DFT results

At the RPBE-D3//r²SCAN+rVV10 level, GaEt3 adsorbed on Si(100)-(2×1), with one F on each dimer atom (coverage 0.85 per nm², reacted: split into GaC4H10F (with F from the surface, unbound) and C2H5 (on Si), 1 Ga-C bond opened) (remark: not checked against measurements; other products may be lower) shows a ΔE_ads, reactive, from the gas phase (exothermic < 0) of -1.23 eV.
At the r²SCAN+rVV10 level, H2O on dried a-SiO2, free OH density 1.4 × 10¹⁴ cm⁻², with strained, exposed Si (coverage 0.69 per nm², reacted: split into OH (on Si) and H (on O), 1 O-H bond opened) (remark: this method missed its lab check; one small patch, and a learned potential made the glass; the surface is metastable, as it has a lower form; other products may be lower) shows a ΔE_ads, reactive, from the gas phase (exothermic < 0) of -2.02 eV.